{"formula": "orthorhombic Mg₂AgF₅", "sg": "Cmcm", "case": "Br_F center (site 3 of 3), substituted fraction x = 1/30", "xc": "PBEsol", "substitution energy [eV]": 2.85}
{"formula": "hexagonal LaPdGa", "sg": "P6̄m2", "case": "Hg_Ga center, substituted fraction x = 1/12", "xc": "SevenNet-0 (machine-learned potential)", "substitution energy [eV]": 0.52}
{"formula": "A15 Mo₃Pt", "case": "W_Mo center, substituted fraction x = 1/24", "xc": "rev-vdW-DF2", "remark": "doubtful: it includes the strain energy of another functional's geometry", "substitution energy [eV]": 0.13}
{"formula": "monoclinic ordered GaTe₀.₂₅S₀.₇₅", "sg": "Cm", "case": "P_S center (site 1 of 3), substituted fraction x = 1/12", "xc": "vdW-DF3-opt1", "remark": "doubtful: it includes the strain energy of another functional's geometry", "substitution energy [eV]": 1.54}
{"formula": "CuAl2-type Ta₂Ni", "sg": "I4/mcm", "case": "Ti_Ni center, substituted fraction x = 1/8", "xc": "PET-OMat-S (machine-learned potential)", "substitution energy [eV]": 1.85}
{"formula": "PdAu6", "sg": "P4/mmm", "case": "Hg substituting for Au (10-fold site), 1 in 24", "xc": "PBEsol", "substitution energy [eV]": -0.28}
{"formula": "rhombohedral Sr₂FeAuO₆", "sg": "R3̄", "case": "La_Sr center, substituted fraction x = 1/6", "xc": "optPBE-vdW", "remark": "not the ground state; doubtful: it includes the strain energy of another functional's geometry", "substitution energy [eV]": -2.97}
{"formula": "tetragonal Fe₄CoGa", "sg": "P4/mmm", "case": "Sn_Ga center, substituted fraction x = 1/4", "xc": "r²SCAN", "substitution energy [eV]": 1.28}